{"compound": "(SF3)(BF4)", "space_group": "Pnma", "system": "element: S", "method": "BSE on r²SCAN", "energy of the first S K-edge peak below the conduction band minimum (BSE) [eV]": 7.8, "S K-edge XLD [Mb]": 2.02}